Si2TaZr [Pmc2_1] was studied in TM, where its energy of formation equals -0.81 eV/atom.
Within N12, Cu2Si [Immm] is found to have an energy of formation of -0.13 eV/atom.
IO6Sr2Tl [R3] was studied in r²SCAN, where its energy of formation equals -1.70 eV/atom.
Ti4Ta4Se3S [I4mm] was studied in r²SCAN (remark: doubtful: it includes the strain energy of another functional's geometry), where its energy of formation equals -0.90 eV/atom.
Rh9TiV2 [P-3m1] was studied in MACE-MPA-0 (machine-learned potential), where its energy of formation equals -0.46 eV/atom.
Within LDA, BeZnSnSiAs4 [I-4] (remark: doubtful: it includes the strain energy of another functional's geometry) is found to have an energy of formation of -0.15 eV/atom.
Within LDA, Co2NiW [P4/mmm] (remark: doubtful: it includes the strain energy of another functional's geometry) is found to have an energy of formation of -0.09 eV/atom.
CaZnAg4 [F-43m] was studied in r2SCAN-L, where its energy of formation equals -0.09 eV/atom.
In7P5Sb2 [R3m] was studied in HSE06, where its energy of formation equals -0.25 eV/atom.
Within optPBE-vdW, Rb3LaCl6 [R-3] is found to have an energy of formation of -2.39 eV/atom.
AlIn3S2Se4 [Cm] was studied in PET-MAD-S 1.6 (machine-learned potential), where its energy of formation equals -0.77 eV/atom.
Within LDA, Ge2O8SnZn2 [C2/m] (remark: doubtful: it includes the strain energy of another functional's geometry) is found to have an energy of formation of -1.86 eV/atom.